Computed values

We ran r2SCAN meta-GGA on the point defect Sn_Ga in ReGaSi (P4/nmm) (1 in 16) and found that its unit cell dimension a is 3.200 angstrom, its unit cell dimension c is 8.054 angstrom, its mean distance between the dopant and its 14 nearest neighbours is 2.884 angstrom and its relative variation of the volume per atom is 1.045 %.